Simulation summary

hexagonal Cu2CdSn (space group P-6m2, #187), (11-20) in-plane biaxial strain of +2.4%, no out-of-plane cell relaxation
functional: PET-OMat-S (machine-learned potential)
strain-induced change in total energy: 9.763 meV/atom
average in-plane stress (tensile positive): 3.244 GPa

monoclinic GaAlAs2 (space group Cm, #8), ordered variant in P3m1
functional: GGA-PBE
density: 4.304 g cm⁻³
average nearest-neighbor distance: 2.487 angstrom